DFT results

formula, space group, case, functional, remark, result
Pt (platinum), #225, "open [11-2] step on the (111) surface, non-reconstructed (354) vicinal slab, 1 ML step height, 11.1 Å terrace width", PBEsol, the same calculation in r2SCAN+rVV10 missed its lab check, step formation energy E_step per unit cell along the step 730 meV; formation energy per unit length of step edge 152.1 meV/Å
CoSi2, -, "open step along [11-2] on the (111) surface, fluorite structure, unreconstructed, terrace ending in a whole Si-Co-Si layer, one layer high, from the vicinal (597) surface with terraces 13.2 Å wide, third lowest-energy edge termination in PBEsol at midway chemical potentials, whose least coordinated atom is Co with 4 neighbours, with 1 fewer Si atom per period than the crystal and its terraces would have", RPBE on rescaled PBEsol geometries, the same calculation in r2SCAN+rVV10 missed its lab check, step energy per repeat unit at the midpoint of the pure-element chemical potential limits 1698 meV; step energy per unit length at chemical potentials midway between the pure-element limits 257.5 meV/Å; step energy per repeat unit under Co-rich conditions (Δμ_Co = 0 relative to elemental Co) 1380 meV; step energy per repeat unit under Si-rich conditions (Δμ_Si = 0 relative to elemental Si) 2016 meV
Ni (nickel), #225, "open [11-2] step on the (111) surface, non-reconstructed (354) vicinal slab, 1 ML step height, 9.8 Å terrace width", LDA on rescaled PBEsol geometries, the same calculation in r2SCAN+rVV10 missed its lab check, step formation energy E_step per unit cell along the step 903 meV; formation energy per unit length of step edge 215.3 meV/Å
Co (cobalt), #194, "step running along [1-210] that results from misorientation towards (10-10) on the (10-11) surface, monolayer-high step on the unreconstructed (30-32) vicinal surface, 12.5 Å wide terraces with closely spaced top two planes, edge termination second lowest in PBEsol energy, with 6-fold coordinated Co as its least coordinated atom", RPBE on rescaled PBEsol geometries, "the same calculation in r2SCAN+rVV10 missed its lab check; depends on the convention for the terraces' area, here their perpendicular projection", step formation energy E_step per unit cell along the step 386 meV; formation energy per unit length of step edge 153.5 meV/Å
Ti (titanium), #194, "open [1-100] step on the (0001) surface, average of the two alternating single-layer steps on the unreconstructed stepped (11-27) surface with 5.1 Å wide terraces", r2SCAN+rVV10 on rescaled PBEsol geometries, this method missed its lab check, step formation energy E_step per unit cell along the step 538 meV; formation energy per unit length of step edge 106.1 meV/Å